## amorphous InGaZnO4, O atom (neighbours Ga at 1.90 Å (which has 4 O), Zn at 1.92 Å (4 O), Zn at 1.96 Å (4 O), In at 2.62 Å (5 O); 2.5 Å from the defect) at interstitial H (charge -1; as H on metal; nearest metals Zn at 1.7 Å, Ga at 1.7 Å, Zn at 2.7 Å, Ga at 3.2 Å and Ga at 3.2 Å)
LAK ΔSCF on r2SCAN geometries results
remark: not checked against measurements; a learned potential made the glass; usually not the lowest form at this charge; without the cell's charged background, about 0.2 eV higher per unit of positive charge
O 1s binding energy relative to the average for oxygen in the defect-free film: -0.29 eV